Compound  Symmetry  Method  Bulk modulus [GPa]
V2NbSb  Ama2  DFT (PBEsol)  186
BaScAl  I4/mmm  DFT (PBEsol)  31
yttrium niobate (YNbO4)  I4_1/amd  PET-MAD-S 1.6+D3(BJ) (machine-learned potential)  135
Sc2InN3  Immm  PET-OMAD-S (machine-learned potential)  189
Co3PtGeSi3  R3  PET-OMat-S (machine-learned potential)  191
NbAu2  I4/mmm  DFT (PBEsol)  187
SrLaNi2Sb2  P-3m1  SevenNet-l3i5 (machine-learned potential)  68
Au2Ag8InSb  C2/m  DFT (PBEsol)  114
Zn3Al  C2/m  DFT (PBEsol)  83
HfZr2S6  C2/m  rVV10  39
Sr2AgSn3  Cm  MACE-MPA-0 (machine-learned potential)  33
Na4SiCN4  C2/m  DFT (PBEsol)  41
Zr2Nb2CN3  Cmmm  PET-OMat-S (machine-learned potential)  251
BiSbSiO5  Cm  MACE-MPA-0+D3(BJ) (machine-learned potential)  61
Ga3Al2As4Sb  R3m  PET-OMat-S+D3(BJ) (machine-learned potential)  63
LaCu3Al2  P6/mmm  DFT (PBEsol)  100
Zn2Al2Se5  P-3m1  SevenNet-l3i5+D3(BJ) (machine-learned potential)  38
Y3AlHf2N4  Cm  rVV10  118
TiNbAl4  F-43m  rev-vdW-DF2  126
Mn2WCo3Pt3Ni3  P-1  DFT (PBEsol)  238
CdZn4SeTe4  R3m  PET-MAD-S 1.6 (machine-learned potential)  46
Ti3Ir2NiGa3  P-62m  MACE-MPA-0 (machine-learned potential)  146
Sc2Co2RuIr  C2/m  MACE-MPA-0 (machine-learned potential)  162
CdIn2SiO6  R3  DFT (PBEsol)  167
PBiO5  C2/c  DFT (PBEsol)  60
Ba6BiSb2Br3  C2/m  SevenNet-0 (machine-learned potential)  40
InScO3  P6_3/mmc  DFT-LDA  180
TiZn2Si  P4/mmm  SOGGA  136
ReMoS3Te  P3m1  rVV10  53
Pd3Cu2Ag  P-3m1  DFT (PBEsol)  172
Rb2Mg2SbBi  P4mm  PET-OMat-S (machine-learned potential)  18
Al4InNPAs3  Cm  DFT (PBEsol)  83